Calculated properties

Zr₆FeSn₂ (space group P6̄2m) / r2SCAN / sizes of spin moments (with spin-orbit coupling, Fe) 1.81 μB
Rb₂SrCaCl₆ (space group P2₁/c) / r2SCAN+rVV10 / electron density of states mass 0.42 m_e / effective density of conduction states at 300 K 6.9e+18 per cm³ / distance to the next conduction band 0.52 eV / hole mass 14 m_e / hole density of states mass 20 m_e / effective density of valence states at 300 K 2.2e+21 per cm³
LaSc₄Si₄ (space group P2₁2₁2₁) / r2SCAN / states at the Fermi level 0.72 per eV per atom
Hf₆Ru₅Ir (space group Immm) / r2SCAN / reflectance (450 nm) 44 % / reflectance (550 nm) 47 % / reflectance (633 nm) 51 % / reflectance (650 nm) 52 %
La₃SiBr₃ (space group I4₁32) / r2SCAN+rVV10 / bulk modulus 35 GPa
ThHfCo₂H₆ (space group R3̄m) / r2SCAN / states at the Fermi level per eV per atom of its element (Th 6d) 0.14 / states at the Fermi level per eV per atom of its element (Th 5f) 0.064 / states at the Fermi level per eV per atom of its element (Hf 5d) 0.14 / states at the Fermi level per eV per atom of its element (Co 3d) 0.11 / states at the Fermi level per eV per atom of its element (H 1s) 0.008
CaTi₂O₄ (space group Pnma) / r2SCAN+U / mean Bader basin volume (Ca) 10.9 Å³ / mean Bader basin volume (Ti) 8.2 Å³ / mean Bader basin volume (O) 12.6 Å³
Rb6Cu2O5 (space group Cm) / r2SCAN / magnetisation 0.082 T